{"formula": "Co", "sg": "P6₃/mmc", "case": "W substituting for Co at the basal ⟨a⟩ edge dislocation, b = 1/3⟨11-20⟩, ξ ∥ ⟨1-100⟩, gliding on (0001), periodic images of the defect 8.7 Å apart along the line", "xc": "RPBE", "distance from W to its nearest atom (in the bulk) [Å]": 2.54, "Löwdin charge of W (in the bulk) [e]": -0.10, "Hirshfeld moment of W (in the bulk) [μB]": 0.60}
{"formula": "Mo", "sg": "Im3̄m", "case": "Mo-site W impurity at the mixed dislocation (b = 1/2⟨111⟩, character angle 71°), b = 1/2⟨111⟩, line direction ⟨111⟩, slip plane (110), defect spacing of 8.1 Å along the line", "xc": "PBEsol", "distance from W to its nearest atom (at the core) [Å]": 2.66, "Löwdin charge of W (at the core) [e]": 0.14, "distance of its best site from the core's centre [Å]": 5.0, "excess Voronoi volume of its best site in the clean core [%]": 3.9}
{"formula": "Si", "sg": "Fd3̄m", "case": "30° Shockley partial dislocation with an W interstitial, Burgers vector 1/6⟨112⟩, line along ⟨110⟩, glide plane (111), core structure: glide set, with its core atoms paired along the line, one defect per 15.4 Å of line", "xc": "r2SCAN", "distance from W to its nearest atom (in the bulk, charge 0) [Å]": 2.44, "Löwdin charge of W (in the bulk, charge 0) [e]": 0.04, "relaxation volume (in the bulk, charge 0) [Å³]": 2.5}
{"formula": "Ir", "sg": "Fm3̄m", "case": "substitutional W (Ir site) at the 1/2⟨110⟩ dislocation of 60° character, b = 1/2⟨110⟩, line direction ⟨110⟩, slip plane (111), defect spacing of 8.1 Å along the line", "xc": "PBEsol", "distance from W to its nearest atom (in the bulk) [Å]": 2.68, "Löwdin charge of W (in the bulk) [e]": 0.17}
{"formula": "Cu", "sg": "Fm3̄m", "case": "substitutional W (Cu site) at the 1/2⟨110⟩ dislocation of 60° character, b = 1/2⟨110⟩, line direction ⟨110⟩, slip plane (111), defect spacing of 7.6 Å along the line", "xc": "PBEsol", "distance from W to its nearest atom (in the bulk) [Å]": 2.54, "Löwdin charge of W (in the bulk) [e]": -0.63}